Crystal	Space group	Theory	Volumetric mass density [g/cm³]	E_compound − E_competing phases [meV atom⁻¹]	Cohesive energy per atom [eV per atom]	experiment
trigonal TlPt2S3	P-3m1, #164	r2SCAN	8.56	-38	4.27	-
alumotantite (AlTaO4)	-	r2SCAN	7.52	-27	7.03	density = 7.47 g/cm³ (alumotantite)